First-principles data

When the reaction O-H* + Mo(C6H6)2 → O-Mo(C6H6)(C6H6·H)* at a full inhibitor layer of bis(dimethylamino)dimethylsilane (bound by SiMe2(NMe2)2 + H* → SiC4H12N* + C2H7N; 2.1 per nm²), less one molecule per cell, on a-SiO2 with an OH site density of 4.1 sites/nm² (cell footprint 1.45 nm²) is calculated with r²SCAN+rVV10 (remark: a spectator ligand has slipped on or left its metal; one patch of a glass that a learned potential made; the reference layer relaxed to a lower form; the slab has a lower form), the reacting H-C distance at the transition state is 1.95 Å, the reacting Mo-O distance at the transition state is 2.22 Å, the reacting O-H distance at the transition state is 1.35 Å and the reacting Mo-C distance at the transition state is 2.22 Å. When the reaction O-H* + Hf(MeCp)2Me(OMe) → O-Hf(MeCp)2(OMe)* + CH4 (Hf(MeCp)2Me(OMe) = methoxo(methyl)bis(methylcyclopentadienyl)hafnium) at a full inhibitor layer of acetylacetone (enol) (bound by Hacac + OH* → C5H7O2* + H2O; 3.3 per nm²) on a-HfO2 with an OH site density of 6.7 sites/nm² (cell footprint 1.19 nm²) is calculated with r²SCAN+rVV10 (remark: a spectator ligand has slipped on or left its metal; a surface atom is drawn up, over an unknown barrier; an unconfirmed saddle; one patch of a glass that a learned potential made), the reacting H-C distance at the transition state is 1.46 Å, the reacting Hf-O distance at the transition state is 2.11 Å, the reacting O-H distance at the transition state is 1.19 Å and the reacting Hf-C distance at the transition state is 2.48 Å.